DFT results

single-layer CuGaP2Se6 with the CuInP2S6 structure, homogeneous polarization reversal with the lattice held fixed, at the saddle point; r2SCAN+rVV10 (remark: not checked against measurements); Cu–Se separation, Cu with coordination 6 2.68 Å; Ga–Se separation, Ga with coordination 6 2.63 Å